Cd$_3$BeS$_2$Te$_2$ (space group Cm, monoclinic) was studied in r²SCAN (remark: doubtful), where its average ε$_∞$ equals 6.689 and its n$_∞$ (orientational average) equals 2.586.
Within SevenNet-l3i5 (machine-learned potential), GaZn$_2$Ru$_4$Ge (space group P4/mmm, tetragonal) (remark: without LO-TO splitting) is found to have a highest phonon wavenumber at q = 0 (without LO–TO splitting) of 222 cm^-1.
Within optB88-vdW, InAg$_5$ (space group P$\bar{6}$2m, hexagonal) is found to have an electronic density of states near the Fermi level (within about 0.2 eV) of 0.287 states/eV per atom.
Within r²SCAN, Ag$_2$Y$_2$TeSe$_3$ (space group Cm, monoclinic) is found to have a calculated density of 6.082 g/cc, a mean nearest-neighbor separation of 2.779 Å, an a of 9.962 Å, a b of 9.521 Å, a lattice constant c of 4.365 Å and an angle β between the conventional lattice vectors a and c of 90.99 deg.
ordered TaMo$_{0.5}$W$_{1.5}$ (space group Cmmm, orthorhombic) was studied in r²SCAN, where its λ$_{ep}$ equals 0.231 and its mean free path l$_e$ of conduction electrons at 300 K equals 17.82 nm.
α-tin(II) sulfide (space group Pnma, orthorhombic) (at 2 GPa) was studied in v2-sregTM, where its theoretical smallest direct gap equals 1.021 eV. In the lab, SnS (orthorhombic, Pnma) at ambient pressure shows a smallest direct gap of 1.3 eV (bulk).
Pt$_4$BP (space group P4/mmm, tetragonal) was studied in r²SCAN, where its volume equals 14.2 Å³ per atom.
Within GGA-PBEsol, aluminium sulfide (Al$_2$S$_3$) (space group Pbcn, orthorhombic) is found to have a volume of 16.6 Å³ per atom.
NiV (space group P2$_1$/m, monoclinic) ([010] axis strained uniaxially by +1.6%) was studied in SevenNet-l3i5 (machine-learned potential), where its volume equals 11.8 Å³ per atom.
Within r2SCAN+rVV10, Al$_3$CuNiCo (space group Amm2, orthorhombic) is found to have an electronic density of states near the Fermi level (within about 0.2 eV) of 0.463 states/eV per atom.
In2GaAlP4 (space group #6) was studied in GFN1-xTB (tight binding), where its volume equals 23.9 Å³ per atom.
Within r2SCAN+rVV10, Ga$_3$Co$_4$Mn (space group R$\bar{3}$m, rhombohedral) is found to have a volume of 11.5 Å³ per atom.
Ni$_2$SrSi$_2$N (space group I4/mmm, tetragonal) ([100] axis strained uniaxially by +2%) was studied in HSE, where its wavenumber of the lowest-lying optical phonon at the Brillouin zone centre (negative if imaginary) equals 137.5 cm^-1.
ZnMgBa (space group P4/nmm, tetragonal) was studied in GGA-PBEsol (remark: without LO-TO splitting), where its highest phonon wavenumber at q = 0 (without LO–TO splitting) equals 219 cm^-1.
Within PET-OMat-S (machine-learned potential), Ni$_2$Pt$_7$ (space group P$\bar{3}$1m, trigonal) (at 7.5 GPa) is found to have a wavenumber of the lowest-lying optical phonon at the Brillouin zone centre (negative if imaginary) of 64.61 cm^-1.
Fe$_6$Mo$_2$CrSi$_3$ (space group Immm, orthorhombic) was studied in PBEsol+DMFT, where its largest local d moment surviving at long times in the paramagnet equals 1.918 μ_B and its maximum instantaneous local moment of a d shell equals 2.603 μ_B.